Simulation summary

Compound; System; Functional; Remark; Ga 1s binding energy shift in the initial-state approximation, relative to the Ga mean in the pristine film [eV]; Initial-state contribution to the Ga 1s binding energy shift, referenced to the same atom with no defect present [eV]
amorphous ternary oxide containing gallium and zinc in a mole ratio of 1 to 2; "Ga atom (bonded to 4 O; 3.19 Å from the defect) at an O vacancy holding one H (charge +1; as H on metal; the missing O was bonded to 2 Ga and 1 Zn; nearest metals Ga at 1.8 Å, Zn at 1.9 Å, Zn at 2.5 Å, Ga at 3.2 Å and Zn at 3.6 Å)"; r2SCAN; "not checked against measurements; a learned potential made the glass; includes a lasting rearrangement of the glass; without the cell's charged background, about 0.2 eV higher per unit of positive charge; with the core hole its sign may differ"; 0.42; 0.23
amorphous InGaZnO4 of low density (5.24 g/cm³); "Ga atom (bonded to 5 O; 2.37 Å from the defect) at interstitial H (charge -1; as a hydroxyl; nearest metals Ga at 2.4 Å, Zn at 2.5 Å, Ga at 3.1 Å, Ga at 3.6 Å and Zn at 3.6 Å)"; r2SCAN; "not checked against measurements; a learned potential made the glass; it may ionize in a larger cell; metals trap two of the electrons, and in HSE06 such forms are almost never as stable as charge +1; includes a lasting rearrangement of the glass; without the cell's charged background, about 0.2 eV higher per unit of positive charge; with the core hole its sign may differ"; -0.42; -0.12
amorphous In-Ga-Zn oxide (In:Ga:Zn = 3:2:1); "Ga atom (neighbours O at 1.82, 1.85, 1.85 and 1.86 Å; nearest metal Ga at 2.90 Å; 2.41 Å from the defect) at interstitial H (charge +1; as a hydroxyl; nearest metals Ga at 2.4 Å, Zn at 2.5 Å, Ga at 3.1 Å, In at 3.2 Å and Zn at 3.7 Å)"; r2SCAN; "not checked against measurements; a learned potential made the glass; without the cell's charged background, about 0.2 eV higher per unit of positive charge; with the core hole its sign may differ"; 0.29; 0.32
am-Ga2O3; "Ga atom (bonded to 5 O; 2.66 Å from the defect) at interstitial H (charge -1; as a hydroxyl; nearest metals Ga at 2.2 Å, Ga at 2.7 Å, Ga at 3.0 Å, Ga at 3.2 Å and Ga at 3.3 Å)"; r2SCAN; "not checked against measurements; a learned potential made the glass; metals trap two of the electrons, and in HSE06 such forms are almost never as stable as charge +1; includes a lasting rearrangement of the glass; without the cell's charged background, about 0.2 eV higher per unit of positive charge; with the core hole its sign may differ"; -0.06; 0.17
amorphous ternary oxide containing indium and gallium in a mole ratio of 1 to 5; "Ga atom (bonded to 5 O and 1 H; to 6 O without the defect; 1.98 Å from the defect) at an O vacancy holding one H (charge -1; as H on metal; the missing O was bonded to 3 Ga; nearest metals Ga at 1.9 Å, Ga at 2.0 Å, Ga at 2.6 Å, Ga at 3.2 Å and Ga at 3.4 Å)"; r2SCAN; "not checked against measurements; a learned potential made the glass; metals trap two of the electrons, and in HSE06 such forms are almost never as stable as charge +1; without the cell's charged background, about 0.2 eV higher per unit of positive charge; with the core hole its sign may differ"; -0.50; -0.10
amorphous In-Ga-Zn oxide (In:Ga:Zn = 1:3:6); "Ga atom (with a share of the trapped electrons; neighbours O at 1.88, 1.88 and 1.91 Å; nearest metal Ga at 2.53 Å; 1.62 Å from the defect) at an O vacancy (charge 0; the missing O was bonded to 1 In, 2 Ga and 1 Zn; nearest metals Ga at 1.6 Å, Ga at 1.7 Å, Zn at 1.8 Å, In at 2.8 Å and Ga at 3.2 Å)"; r2SCAN; "not checked against measurements; a learned potential made the glass; with the core hole its sign may differ"; 0.59; 0.16
amorphous ternary oxide containing gallium and zinc in a mole ratio of 5 to 1; "Ga atom (bonded to 5 O; to 4 O without the defect; 2.51 Å from the defect) at interstitial H (charge -1; as a hydroxyl; nearest metals Ga at 2.3 Å, Zn at 2.4 Å, Ga at 2.5 Å, Ga at 2.6 Å and Ga at 2.7 Å)"; r2SCAN; "not checked against measurements; a learned potential made the glass; metals trap two of the electrons, and in HSE06 such forms are almost never as stable as charge +1; includes a lasting rearrangement of the glass; without the cell's charged background, about 0.2 eV higher per unit of positive charge; with the core hole its sign may differ"; 0.37; 0.08
amorphous ternary oxide containing indium and gallium in a mole ratio of 2 to 1; "Ga atom (bonded to 4 O; 2.60 Å from the defect) at an O vacancy holding one H (charge +1; as H on metal; the missing O was bonded to 2 In and 1 Ga; nearest metals In at 1.9 Å, In at 2.1 Å, Ga at 2.6 Å, Ga at 3.1 Å and Ga at 3.3 Å)"; r2SCAN; "not checked against measurements; a learned potential made the glass; without the cell's charged background, about 0.2 eV higher per unit of positive charge; with the core hole its sign may differ"; -0.47; -0.19